When a C atom (bonded to 3 H and In, and to Zr of the surface) of intact adsorbed InMe3 on bare, unpassivated (-111) surface of the monoclinic polymorph of ZrO2 (at a coverage of 0.75/nm²) is calculated with r2SCAN on r2SCAN+rVV10 geometries, the Bader charge of C (ground state) is -0.46 e, the Bader charge of C (with the core hole, counting its charge) is -1.23 e and the adsorbate's gain of Bader electrons with the core hole (which overstates the charge transfer) is 0.16. When a free-standing (001) slab, 1.78 nm thick, of titanium silicide (TiSi2) (space group Cmcm) (10-monolayer film, J ∥ [100], 300 K) is calculated with DFT (r2SCAN) (remark: not checked against measurements), the ballistic conductance per width is 6.62 G₀/nm, the ballistic conductance per cross-sectional area is 0.288 ×10¹⁵ S/m², the ratio to the bulk's ballistic conductance per area is 0.794 and the ratio to the bulk's conductivity (at the same constant relaxation time) is 0.723. When an In atom (bonded to 5 O at 2.10 to 2.12 Å) in amorphous 1:4:1 indium-gallium-zinc oxide (no defects, quench #6) is calculated with LAK on r2SCAN geometries (remark: such values missed their lab check, which had only other elements; a learned potential made the glass), the quadrupole coupling C_Q of ¹¹⁵In is 140 MHz. When HF2⁻-induced splitting of SnF3-OSn(OH)3 (SnO2 model cluster) at its Sn–O bond under aqueous conditions (3 added explicit waters, c(etchant) = 1 mol/L, via initial addition of the new group to the metal) is calculated with PBE0-D3(BJ)/SMD//B3LYP-D4 (remark: this method missed its lab check; includes the metal's uptake of water; the metal may hold too few waters; forms with a further bridge, which can be much lower, were left out), the Gibbs energy of the product complex relative to the separated reactants (25 °C) is -179.6 kJ/mol. When a 3-atom Ru cluster on α-cristobalite SiO2(101) with 4.9 Cl per nm² (lowest form found, unreacted with the surface) is calculated with DFT-PBEsol (remark: the same calculation in r2SCAN+rVV10 missed its lab check; rests on an intact structure that is metastable against reacting with the surface), the energy per atom relative to the bulk metal is 4.54 eV and the binding energy per atom against free atoms (positive if bound) is 3.22 eV. When a Ga atom (bonded to 4 O; 3.89 Å from the defect) at an O vacancy (charge 0; the missing O was bonded to 1 In and 2 Zn; nearest metals Zn at 1.6 Å, Zn at 1.6 Å, In at 2.1 Å, Zn at 2.8 Å and In at 3.0 Å) in amorphous 1:1:2 indium-gallium-zinc oxide is calculated with DFT (r2SCAN) (remark: not checked against measurements; a learned potential made the glass; with the core hole its sign may differ), the initial-state Ga 1s binding-energy shift (relative to its element's mean in the defect-free film) is -0.34 eV and the initial-state Ga 1s binding-energy shift (relative to the same atom without the defect) is -0.01 eV. We ran harmonic transition-state theory on rev-vdW-DF2 on the reaction Ir(hfac)(CO)2* → Ir(CO)2* + hfac* on Ir(211) precovered with 2.2 Si per nm² (1.82 nm² cell, hfac: hexafluoroacetylacetonate) (remark: this method missed its lab check on clean surfaces' barriers; the barrier may be too high, as the path starts above the reactants' lowest state; the saddle has no imaginary mode on a rigid slab; may be too fast, as any rise to the separated fragments isn't counted) and found that its log10 of the forward rate constant in s⁻¹ (200 °C) is 4.8, its log10 of the forward rate constant in s⁻¹ (300 °C) is 6.1, its log10 of the forward rate constant in s⁻¹ (400 °C) is 6.9 and its log10 of the reaction probability per collision from the gas (300 °C) is 0.0. We ran optB88-vdW//rev-vdW-DF2 on MoO2I2* → MoOI2* + O* on Mo(321) already carrying 5.4 × 10¹⁴ Si adatoms/cm² (cell cross-section 1.11 nm^2) (remark: the same calculation in rev-vdW-DF2 missed its lab check on clean surfaces' barriers) and found that its energy of the transition state relative to the gas-phase reactant is -4.10 eV and its energy of the transition state less that on the clean surface, both relative to the gas is 2.64 eV. When an F atom (in F5W; bonded to W; F-W 1.86 Å; one of 4 alike) of the adsorbed product of the step WF6 → WF5* + F* on pristine Pt(111) (at a coverage of 0.94/nm²) is calculated with r2SCAN+rVV10 (remark: the program warned about the relaxation's electronic state; the product may have lower forms), the height above the adsorbate-free surface's top heavy atom is 2.8 Å. We ran optB88-vdW//rev-vdW-DF2 on CH3F on Al-terminated Ni2Al3(10-11) (remark: the same calculation in rev-vdW-DF2 missed its lab check on binding energies) and found that its harmonic free energy of adsorption at 10 Pa (200 °C) is 0.64 eV, its harmonic free energy of adsorption at 10 Pa (300 °C) is 0.84 eV and its harmonic free energy of adsorption at 10 Pa (400 °C) is 1.04 eV. When SiCl3N(C(CH3)(NCH(CH3)2))(CH(CH3)2) adsorbed on Ni/Si-terminated NiSi(010) (axes b < a < c) is calculated with detailed balance with unit sticking on optB88-vdW//rev-vdW-DF2 (remark: the same calculation in rev-vdW-DF2 missed its lab check on binding energies; a lower, chelated state may have been missed), the log10 of the desorption rate constant in s⁻¹ (200 °C) is 4.9, the log10 of the desorption rate constant in s⁻¹ (300 °C) is 7.6 and the log10 of the desorption rate constant in s⁻¹ (400 °C) is 9.4. We ran r2SCAN+rVV10 on one P atom on free-standing monolayer h-BN with a four-atom hole (one N and its three neighbours) whose 6 rim atoms are replaced by O (remark: r2SCAN+rVV10 missed the one such barrier measured; the atom probably desorbs more easily than it passes; assumes that the spin changes freely) and found that its barrier to pass through the sheet from where it lands is 1.95 eV. We ran optB88-vdW//rev-vdW-DF2 on the reaction Ru(EtCp)(dmpd)* + O* → Ru(CH3C(CH2)CHC(CH2)CH2)(EtCp)* + OH* on Ru(10-15) (dmpd: 2,4-dimethylpentadienyl) (remark: the same calculation in rev-vdW-DF2 missed its lab check; the barrier may be far too high, as the path may not begin at the reactant's lowest pose) and found that its activation barrier from the separately adsorbed reactants is 2.04 eV. We ran DFT (r2SCAN) on interstitial H in cuprite Cu2O (N↑ − N↓ equivalent to 1 μB at q = 0 and 0 μB at q = -1, higher-lying local minimum at q = -1) (remark: one charge would lose its carrier to a band) and found that its mass-weighted displacement ΔQ between the charge states (0/-1) is 1.39 amu^½ Å and its largest displacement of an atom between the charge states (0/-1) is 0.05 Å. We ran ωB97M-V//r2SCAN+rVV10 on the etch step (*Ge)3Ge(CH3) + HF(g) → (*Ge)2GeF(CH3) + *GeH (HF breaking the Ge-Ge back bond) on mono-H-terminated Ge(111), one H per top-layer Ge (1.25 nm^2 surface supercell) (remark: r2SCAN+rVV10 missed its lab check on barriers) and found that its activation barrier (from the adsorbed state) is 2.22 eV, its transition-state energy (relative to the separated reactants) is 2.08 eV and its reverse barrier is 1.52 eV. We ran RPBE on r2SCAN+rVV10 geometries on single Hf atom on suspended single-layer 1T-TiS2 with one V_S in the top face (remark: not checked against measurements; the atom pulls one of the sheet's from its place) and found that its barrier to pass through the sheet from its deepest site is 1.23 eV.